DFT results

amorphous In-Ga-Zn oxide (In:Ga:Zn = 3:2:1), O atom (bonded to 2 In and 1 Ga; to 2 In and 2 Ga without the defect; 1.77 Å from the defect) at an O vacancy (charge +2; the missing O was bonded to 1 In and 2 Ga; nearest metals In at 1.9 Å, Ga at 2.2 Å, Ga at 2.7 Å, Ga at 3.4 Å and Ga at 3.5 Å) by LAK on r2SCAN geometries (remark: such values missed their lab check; a learned potential made the glass; includes a lasting rearrangement of the glass) => C_Q (e²qQ/h) of ¹⁷O 3.91 MHz